Computed values

Within ωB97M-V//ωB97X-D3(BJ), gaseous ScFCl2 (name: dichlorofluoroscandium) is found to have a Cl 3p share of the orbital emptied by vertical ionization of 97 % and a root-mean-square radius of the orbital emptied by vertical ionization of 2.3 Å.

gaseous NiCl2(OH2) (name: aquadichloronickel) was studied in ωB97M-V//ωB97X-D3(BJ), where its Cl 3p share of the orbital emptied by vertical ionization equals 77 %, its Ni 3d share of the orbital emptied by vertical ionization equals 23 % and its root-mean-square radius of the orbital emptied by vertical ionization equals 2.1 Å.

Within ωB97M-V//ωB97X-D3(BJ), gaseous GeCl2 (name: germanium dichloride) is found to have a Cl 3p share of the orbital emptied by vertical ionization of 54 %, a Ge 4s share of the orbital emptied by vertical ionization of 26 %, a Ge 4p share of the orbital emptied by vertical ionization of 18 % and a root-mean-square radius of the orbital emptied by vertical ionization of 2.0 Å.

Within ωB97M-V//ωB97X-D3(BJ), gaseous GeCl(NH2) (name: amidochlorogermanium) is found to have a Cl 3p share of the orbital emptied by vertical ionization of 32 %, a Ge 4s share of the orbital emptied by vertical ionization of 30 %, a Ge 4p share of the orbital emptied by vertical ionization of 24 %, a N 2p share of the orbital emptied by vertical ionization of 7 % and a root-mean-square radius of the orbital emptied by vertical ionization of 1.9 Å.

gaseous CuCl(PH3) (name: chloro(phosphine)copper) was studied in ωB97M-V//ωB97X-D3(BJ), where its Cl 3p share of the orbital emptied by vertical ionization equals 66 %, its Cu 3d share of the orbital emptied by vertical ionization equals 31 % and its root-mean-square radius of the orbital emptied by vertical ionization equals 1.5 Å.

Within ωB97M-V//ωB97X-D3(BJ), gaseous GeCl2(OtBu) (name: (tert-butoxo)dichlorogermanium) is found to have a Cl 3p share of the orbital emptied by vertical ionization of 29 %, a Ge 4s share of the orbital emptied by vertical ionization of 25 %, a Ge 4p share of the orbital emptied by vertical ionization of 23 %, a O 2p share of the orbital emptied by vertical ionization of 15 %, a share of the orbital emptied by vertical ionization that lies outside the free atoms' occupied shells of 4 % and a root-mean-square radius of the orbital emptied by vertical ionization of 2.0 Å.

Within ωB97M-V//ωB97X-D3(BJ), gaseous SnMe3(SiCl3) (name: trimethyl(trichlorosilyl)tin) is found to have a Cl 3p share of the orbital emptied by vertical ionization of 34 %, a Sn 5p share of the orbital emptied by vertical ionization of 23 %, a Si 3p share of the orbital emptied by vertical ionization of 14 %, a C 2p share of the orbital emptied by vertical ionization of 13 %, a Si 3s share of the orbital emptied by vertical ionization of 7 % and a share of the orbital emptied by vertical ionization that lies outside the free atoms' occupied shells of 5 %.